Task: estimate the r2SCAN meta-GGA result for Li2TaNbIr2Al2 in P-4m2.
Answer: cohesive energy per atom with spin-orbit coupling (SOC) 5.38 eV per atom

Q: What does r2SCAN meta-GGA give for Rb₂KIrO₆ in #225?
A: The cohesive energy per atom with spin-orbit coupling (SOC) is 3.69 eV per atom.

Task: estimate the r2SCAN+rVV10 result for RbCu₂HfCl₈ in #2.
Answer: cohesive energy per atom with spin-orbit coupling (SOC) 3.75 eV per atom

Task: estimate the r2SCAN meta-GGA result for Na₃Mg₂IrO₆ in #12.
Answer: cohesive energy per atom with spin-orbit coupling (SOC) 4.48 eV per atom